First-principles data

1. GaAs in F-43m, in tension along [111], other stresses relaxed: r2SCAN length of the most stretched Ga–As bond at 0% tensile strain 2.455 angstrom, length of the most stretched Ga–As bond at 1% tensile strain 2.470 angstrom, length of the most stretched Ga–As bond at 2.5% tensile strain 2.494 angstrom, length of the most stretched Ga–As bond at 5% tensile strain 2.540 angstrom, length of the most stretched Ga–As bond at 7.5% tensile strain 2.592 angstrom, length of the most stretched Ga–As bond at 10% tensile strain 2.652 angstrom